In3N2As (space group P3m1), Ge substituting for In (site 1 of 6), 1 in 18
functional: MACE-MPA-0 (machine-learned potential)
energy of substitution: -0.2 eV

Zn₂Ag₃Sc (space group No. 194), substitutional hafnium impurity at the scandium site (Hf_Sc), 1 in every 6 substituted
functional: PBEsol
energy of substitution: 0.8 eV

Sn₄AsTe₇ (space group No. 164), substitutional phosphorus impurity at the tellurium site (P_Te) (site 4 of 4), 1 in every 21 substituted
functional: PET-MAD-S 1.6 (machine-learned potential)
remark: doubtful: it includes the strain energy of another functional's geometry
energy of substitution: 0.8 eV

NiCo₂VSi₅ (space group No. 156), substitutional indium impurity at the silicon site (In_Si) (site 1 of 5), 1 in every 20 substituted
functional: SevenNet-l3i5 (machine-learned potential)
energy of substitution: 2.1 eV